Formula & Space group & System & Method & Result \\
\hline
GaAl5N6 & P3m1 & -1% uniaxial strain along [0001] & DFT-HSE06 & calculated band gap E_g 4.14 eV \\
RuWP2 & P63/mmc & - & DFT-HSE06 & density of states within about 0.2 eV of the Fermi energy 0.311 states/eV per atom; G_VRH 105.5 GPa; VRH Young's modulus 277.9 GPa; C11 324.3 GPa; C12 208.9 GPa; C13 184.7 GPa \\